crystal	space group	system	method	remark	result
bare Cu(111)	-	reaction HfCl4 → HfCl3* + Cl* at a full inhibitor layer of pyrrole (bound by pyrrole → C4H4N* + ½ H2; 4.0 per nm²), 1.48 nm² cell	r2SCAN+rVV10	an unconfirmed saddle; the inhibitors move aside, over an unknown barrier	reacting Hf-Cl distance at the transition state 3.50 Å; reacting Cl-Cu distance at the transition state 2.31 Å
beta-silicon nitride	-	defect pair of nitrogen-site carbon and nitrogen-site carbon, charge -1, spin 1/2, on the N site with 3 Si at a mean 1.73 Å and the N site with 3 Si at a mean 1.73 Å, about C3h symmetry, nucleus: Si with 4 N at 1.73 Å, 3.88 Å from the atom with the most spin, mean of 3 alike	DD-PBE0 on HSE06 geometries	this charge is never the stable one	net spin on the atom (in its Voronoi cell) 0.000 electrons
bare C54-TiSi2(001)	-	surface Ti atom (bonded to 6 Si, and to 2 F of the adsorbate; level with the adsorbate-free surface's top heavy atom) beside intact adsorbed MoF6, coverage 0.64 per nm²	PBEsol ΔSCF on r2SCAN+rVV10 geometries	its lab check passed, but had no case like this; the thin slab distorts; the surface is metastable, as it has a lower form; partly dissociated, with a bond stretched by over 18%; its calibration, in a metal, may not carry over; at best metastable, as a reacted form is lower; a bond of the surface opens	core-level Ti 2p3/2 binding energy (from the Fermi level, calibrated to one measured line) 454.32 eV
one Ru atom on freestanding single-layer h-BN with an isolated N monovacancy	-	-	r2SCAN+rVV10	this method missed its lab check	binding energy (at its deepest site, against the free atom, positive if bound) 6.19 eV; energy relative to the free atom (at the transition state for passing through) -2.21 eV; energy relative to bulk Ru (at its deepest site) 0.48 eV; energy relative to bulk Ru (at the transition state for passing through) 4.46 eV; energy relative to an adatom on the pristine sheet (at its deepest site) -5.30 eV; energy relative to an adatom on the pristine sheet (at the transition state for passing through) -1.33 eV
reaction Ni(iPr-dad)2(g) + 1/2 Si2H6(g) → NiSi(s) + 10/3 CH3CHCH2(g) + 2 CH3CN(g) + 2 HCN(g) + 7/2 H2(g)	-	iPr-dad: 1,4-diisopropyl-1,4-diazabutadiene	RPBE//rev-vdW-DF2	this method missed its lab check, putting depositions too far uphill	electronic reaction energy 3.01 eV; reaction free energy with each gas at 1 bar (200 °C) -5.19 eV; reaction free energy with each gas at 1 bar (300 °C) -6.68 eV; reaction free energy with each gas at 1 bar (400 °C) -8.16 eV
reaction Mo(acac)3* + O* → Mo(acac)2* + CH3C(O)2CHC(CH3)O* on Mo(110)	-	acac: acetylacetonate	r2SCAN+rVV10//rev-vdW-DF2	the same calculation in rev-vdW-DF2 missed its lab check; a much lower path may exist; only an estimate, as no saddle converged	activation barrier from the separately adsorbed reactants 2.27 eV
gas-phase dissociative electron attachment e⁻ + SiH(NHtBu) → SiH + NHtBu⁻	-	-	B2GP-PLYP-D3(BJ)//ωB97X-D3(BJ)	not checked against measurements	thermochemical threshold energy at 0 K 3.59 eV
amorphous InGaZnO4 quenched at 3 K/ps	-	O atom (of a hydroxyl; neighbours In at 2.13 Å (which has 6 O), Zn at 2.29 Å (5 O), In at 2.35 Å (6 O); H at 1.002 Å; 1.0 Å from the defect) at interstitial H (charge -1; as a hydroxyl; nearest metals Ga at 2.4 Å, Zn at 2.6 Å, Ga at 2.6 Å, In at 2.7 Å and In at 2.9 Å)	HSE06 on r2SCAN geometries	such values missed their lab check; a learned potential made the glass; metals trap two of the electrons, and in HSE06 such forms are almost never as stable as charge +1; includes a lasting rearrangement of the glass	quadrupole coupling C_Q of ¹⁷O -3.16 MHz; field-gradient asymmetry η 0.26
silver	Fm-3m	H bound to a monovacancy, H adjacent to 5 Ag, relative to the vacancy-free host and H2 gas	r2SCAN+rVV10 on rescaled r2SCAN geometries	not checked against measurements	solution energy (without zero-point energy) 1.40 eV; solution energy (with zero-point energy from r2SCAN) 1.36 eV
clean (0001) surface of ruthenium	-	HfCl4 adsorbed on a full inhibitor layer of HCOOH (bound by HCOOH → CHO2* + ½ H2; 7.6 per nm²), less one molecule per cell,, 1.57 nm² supercell, gas pressure 10 Pa	transition-state theory on rev-vdW-DF2//r2SCAN+rVV10	not checked against measurements; the inhibitors move aside, over an unknown barrier; with estimated vibrations	log10 of the equilibrium fractional coverage by the intact molecule, ignoring reactions (250 °C) 0.0
180° polarization domain wall on (11-20) in wurtzite-structure LiI	-	inversion domain wall, armchair type	GGA-PBEsol	not checked against measurements	wall energy 26.8 mJ/m²; barrier for the whole wall to move one step 29.9 mJ/m²; change in polarization across the wall 44.6 μC/cm²
a-Al2O3 with a surface OH coverage of 7.2 per nm²	-	reaction O-H* + acetone → O-(acetone·H)*, slab cell with a surface area of 1.11 nm²	rev-vdW-DF2//r2SCAN+rVV10	not checked against measurements; includes a surface proton's move; one patch of a glass that a learned potential made; the slab has a lower form	reaction energy (from the separated reactants to the adsorbed products) 0.06 eV
Ni(111) (FM state) with Cl on one Ni site 4.0 Å deep	-	-	BEEF-vdW on rescaled rev-vdW-DF2 geometries	the same calculation in rev-vdW-DF2 missed its lab check on pure metals	substitution energy (Cl taken from gaseous HCl minus ½ H2, Ni returned to ferromagnetic solid Ni) 3.14 eV
amorphous sp²-bonded BN	-	one HF molecule	r2SCAN on r2SCAN+rVV10 geometries	not checked against measurements; the glass is a bond-switching model; for the intact gas, which may also react with the glass; may be too low, as a cell with no path isn't counted; in some cells the gas reacts beyond the saddle	barrier to permeation (highest point of the easiest path through the glass, relative to the free gas, median over 2 cells) 1.35 eV; barrier to diffusion (highest point of the easiest path through the glass, relative to the lowest site, median over 2 cells) 1.81 eV
Si(100)-2×1 fully covered by Br-Si-Si-Br dimers	-	one impact of a neutral 25 eV H atom, incident along the normal, aimed at a point 0.1 Å from the highest Si atom, on a line that passes 0.77 Å from Br 2.1 Å above the top and 0.10 Å from Si at the top, slab at 0 K, at the moment of the greatest force on the projectile	r²SCAN	not checked against measurements; one trajectory, not a mean	potential energy (relative to the slab at rest and the projectile far away) 16.85 eV
bare W(110)	-	ordered monolayer of the carboxylic acid C9H18O2 (R-COOH → RCOO* + ½ H2, R = octyl), 3.54 molecules per nm², 1 per cell	optB88-vdW on rev-vdW-DF2 geometries	not checked against measurements; a carboxylate has bent over, and binds through its carbon too	reaction energy per molecule (from the uncoated surface and the gas, negative if favourable) -3.13 eV
free-standing fluorite (Fm-3m) CeO2(111) slab with 5 cation layers	-	51 Å² surface cell, 1 NH3 added to each of the top and bottom faces	r2SCAN+rVV10	not checked against measurements	change from the bulk in the spacing between cation layers 1 and 2 (counted from the surface, mean of both faces) -0.5 %; change from the bulk in the spacing between cation layers 2 and 3 (counted from the surface, mean of both faces) 0.1 %
layered hexagonal (held flat) GaN with La on 16.7% of the cation sites	-	clamped to the wurtzite phase's (0001) plane at +2% biaxial strain, one quasi-random Ga40La8N48 cell	r²SCAN	not checked against measurements	energy relative to the wurtzite film 386.0 meV per formula unit
Mg-substituted anatase TiO2 with 2 Mg on the Ti sublattice and 2 vacancies on the O sublattice per 8 f.u.	-	lowest-energy configuration found, zero stress, space group P21	HSE06 on r2SCAN+rVV10 geometries	not checked against measurements; the anatase cell is probably only metastable; the anatase cell is partly reconstructed	calculated band gap 5.03 eV
reaction Al(C2H5)* → Al* + C2H5* on Al-terminated γ-TiAl(110)	-	-	optB88-vdW//rev-vdW-DF2	the same calculation in rev-vdW-DF2 missed its lab check	activation barrier from the adsorbed reactant 1.17 eV
In-doped SiGe (F-43m, 7.3×10²⁰ cm⁻³, 3.12% of Si sites substituted)	-	ordered alloy, periodically repeated neutral dopants, lattice constants fixed at the undoped r2SCAN values, no SOC	r²SCAN	not checked against measurements	number of free holes per dopant 1
C2H4(ads) → CH2CH(ads) + H(ads) on Rh(111) at a CH3C precoverage of 6.0 nm⁻²	-	lateral cell area: 1.01 nm²	rev-vdW-DF2	not checked against measurements	reaction energy (each species adsorbed separately) -0.10 eV
gas-phase dissociative ionization e⁻ + Ru(allyl)Br(CO) → Ru(allyl)(CO)⁺ + Br + 2 e⁻	-	-	r2SCAN-D4//ωB97X-D3(BJ)	not checked against measurements	thermochemical threshold energy at 0 K 10.68 eV
amorphous SiO2 slab bearing 4.1 surface Si-CH3 groups per nm²	-	reaction Ru(tmm)(CO)3 → Ru(tmm)(CO)2* + CO (Ru(tmm)(CO)3 = tricarbonyl(trimethylenemethane)ruthenium), 1.45 nm² supercell, gas pressure 10 Pa	transition-state theory on rev-vdW-DF2//r2SCAN+rVV10	this method missed its lab check on sticking probabilities; may include the release of crowding strain; one patch of a glass that a learned potential made; the saddle may be that of another motion; the slab may have a lower form	log10 of the net rate per site in s⁻¹, ignoring competing reactions (150 °C) -15.2; log10 of the net rate per site in s⁻¹, ignoring competing reactions (250 °C) -11.9; log10 of the net rate per site in s⁻¹, ignoring competing reactions (350 °C) -9.7; log10 of the net rate per site in s⁻¹, ignoring competing reactions (450 °C) -8.0
one palladium atom on an unsupported, defect-free monolayer of GaS	-	at the relaxed adatom position	r2SCAN+rVV10	-	Bader charge of Pd 0.07 e; Hirshfeld moment of Pd 0.00 μB; net spin moment 0 μB; shortest Pd-S distance 2.32 Å; shortest Pd-Ga distance 2.42 Å
H loss from CH3NH2* to give CH2NH2* and H* on the N-terminated (10-11) facet of epsilon-TaN	-	-	harmonic transition-state theory on optB88-vdW//rev-vdW-DF2	the same calculation in rev-vdW-DF2 missed its lab check on barriers	log10 of the forward rate constant in s⁻¹ (200 °C) 3.3; log10 of the forward rate constant in s⁻¹ (300 °C) 4.9; log10 of the forward rate constant in s⁻¹ (400 °C) 6.0; log10 of the backward rate constant in s⁻¹ (300 °C, per site at unit coverages) -0.9; log10 of the reaction probability per collision from the gas (300 °C) 0.0
Lu-doped polar orthorhombic HfO2 (Pca2₁) with Lu on 12.5% of cation sites and charge-compensating vacancies on 3.12% of O sites	-	unstressed, one Hf28Lu4O62 special quasi-random structure, single-domain, long axis labelled 1, positive 3 along the polarization relative to the fluorite parent phase	DFT-LDA	not checked against measurements	piezoelectric constant d33 -1.6 pm/V; piezoelectric constant d31 3.6 pm/V; piezoelectric constant d32 -3.3 pm/V; piezoelectric constant d15 5.4 pm/V; piezoelectric constant d24 10.8 pm/V; piezoelectric constant d33,f of a clamped film (along c) -1.63 pm/V
one added water molecule (whole or as two hydroxyls) in amorphous In-Ga-Zn oxide (In:Ga:Zn = 2:1:1)	-	at a site beside a void where it rests at charge 0 as a whole molecule, with O bonded to Zn at 2.11 Å, Fermi level at the conduction band minimum, against water vapour	r²SCAN	a learned potential made the glass; not checked against measurements, and a related check on crystals missed; without dispersion; one site in one model	formation energy (charge 0) -1.17 eV
junction of amorphous HfO2 and amorphous SiO2 between TiN(001) slabs with its oxygen content raised by 1.7 atoms per square nanometer	-	O atom (bonded to 3 Hf at 2.02 to 2.12 Å; 4.2 Å into the amorphous HfO2 from the electrode's outer plane) in a stack	r²SCAN	one small model of the interface	Bader charge of O (ground state) -1.32 e; gain of electrons on the atom with a core hole (in the bands within about 1 eV of the Fermi level) 0.01
gas-phase dissociative ionization e⁻ + YH(vinyl)2 → YH(vinyl) + C2H3⁺ + 2 e⁻	-	-	ωB97M-V//ωB97X-D3(BJ)	not checked against measurements	thermochemical threshold energy at 0 K 12.08 eV
gas-phase dissociative electron attachment e⁻ + PH2(OSiMe3) → PH(OSiMe3)⁻ + H	-	-	B2GP-PLYP-D3(BJ)//ωB97X-D3(BJ)	not checked against measurements	thermochemical threshold energy at 0 K 2.36 eV
gaseous MoEtCl4	-	name: tetrachloro(ethyl)molybdenum	ωB97M-V//ωB97X-D3(BJ)	not checked against measurements	vertical ionization energy 8.93 eV; adiabatic ionization energy (the cation is rearranged) 7.71 eV; vertical electron affinity 3.29 eV; adiabatic electron affinity 3.79 eV; anion vertical detachment energy 3.97 eV